DFT results

PW6B95-D3(BJ)//ωB97X-D3(BJ) run on the reactant complex of the gas-phase ligand exchange NiCp(NO) + Al(CH3)3 → Ni(CH3)(NO) + Al(CH3)2Cp, singlet (remark: not checked against measurements; spin-contaminated) finished: H_rel (298 K, separated reactants as zero) = -24.5 kJ mol⁻¹
DD-r2SCAN run on diamond cubic elemental silicon in Fd-3m, gold-germanium pair (Au_Si–Ge_Si), net spin 2 μB at charge +1 and 3 μB at charge 0 (remark: the spin is unsure; the carrier changes its orbital on the way; from an extrapolated curve; such barriers missed their lab check, and real ones can be far lower) finished: hole capture barrier E_b (classical, CCD, initial charge state q = 0) = 0.05 eV
RPBE//r2SCAN+rVV10 run on fluorine-terminated m-ZrO2(-111) with a F surface density of 18.0 nm⁻², ligand transfer F* + SnCl4 → Cl* + SnFCl3, which hands Cl to a top Zr atom (originally bonded to 5 F and 3 O), 1.33 nm² cell (remark: r2SCAN+rVV10 missed its lab check on barriers; a higher saddle may lie on the way; the saddle may be that of another motion; the starting site has a lower form; the surface is metastable, as it has a lower form) finished: activation energy E_a, referenced to the adsorbed state = 1.51 eV, transition state energy with respect to the separated reactants = 1.91 eV, backward barrier from the adsorbed product state = -0.02 eV
HSE06 ΔSCF on r2SCAN+rVV10 geometries run on bare (010)-oriented β-Ga2O3 surface, F atom (in F4Mo; bonded to Mo; F-Mo 1.82 Å) of reacted MoF6 (split into F4Mo (on Ga and O) and 2 × F (on Ga)), coverage 0.73 per nm² (remark: not checked against measurements; the surface is metastable, as it has a lower form; other products may be lower; less sure, as electrons probably drifted into a level that the hole pulls down) finished: E_B(F 1s) − E_B(F 1s, F bonded to Mo in MoF6 gas) = -1.55 eV
optB88-vdW//rev-vdW-DF2 run on Si3H8* → SiH3SiHSiH3* + H* on a NiSi(111) slab (Ni/Si-terminated) with a preadsorbed EtCp coverage of 1.9 nm⁻², 1.54 nm² cell (remark: not checked against measurements) finished: reaction energy with each species adsorbed separately = -1.49 eV
r2SCAN+rVV10 run on BF3 adsorbed on hydroxylated monoclinic HfO2(001), with 7.6 bridging OH per nm², coverage 0.95 per nm², intact (remark: not checked against measurements) finished: adsorption energy E_ads (negative = exothermic) = -1.92 eV
r2SCAN meta-GGA run on amorphous indium-gallium oxide (1:5 In:Ga), In atom (neighbours O at 2.03, 2.07, 2.08, 2.14 and 2.32 Å; nearest metal Ga at 2.99 Å; 2.76 Å from the defect) at interstitial H (charge +1; as a hydroxyl; nearest metals Ga at 2.5 Å, Ga at 2.6 Å, In at 2.8 Å, Ga at 2.8 Å and In at 2.9 Å) (remark: such values missed their lab check, which had only other elements; a learned potential made the glass; the sign means little, as η is near 1) finished: ¹¹⁵In C_Q = 267 MHz, η_Q = 0.89
r2SCAN with semicore states run on amorphous indium-zinc oxide (1:1 In:Zn), O atom (bonded to 2 In and 2 Zn at 2.00 to 2.17 Å), defect-free, quenched sample 7 (remark: such values missed their lab check; a learned potential made the glass) finished: oxygen-17 quadrupolar coupling C_Q = -2.46 MHz
HSE06 on r2SCAN+rVV10 geometries run on Ga/La co-substituted AlN in the layered hexagonal phase, kept flat, with cation-site fractions of 16.7% and 16.7%, respectively, stress-free, one quasi-random Al32Ga8La8N48 cell (remark: not checked against measurements) finished: E − E_wz = 338.6 meV per formula unit
r2SCAN meta-GGA run on Ga7AlAs8 in F-43m, potassium-on-gallium substitution (K_Ga), an ordered alloy, on the 24g site with 4 As neighbours at a mean 2.46 Å finished: closest potassium–arsenic distance, charge state -1 = 2.84 Å, K displacement from the ideal lattice site, charge state -1 = 1.03 Å, closest potassium–arsenic distance, charge state -2 = 2.87 Å, K displacement from the ideal lattice site, charge state -2 = 0.91 Å
PBEsol on HSE06 geometries run on alpha-quartz SiO2 in P3221, Pb on Si's site, charge -1, spin 1/2, about C1 symmetry, nucleus: O with 1 Si at 1.58 Å and 1 Pb at 2.13 Å, 2.13 Å from the atom with the most spin (remark: the sign means little, as η is near 1) finished: eQV_zz/h at the ¹⁷O nucleus = 4.02 MHz
r2SCAN meta-GGA run on wurtzite GaN in P63mc, Si on Ga's site next to a vacancy of Ga, net spin 1 μB at charge -1 and 0 μB at charge -2 (remark: such values missed their lab check) finished: PL FWHM (0 K, hole capture, initial charge -2) = 0.30 eV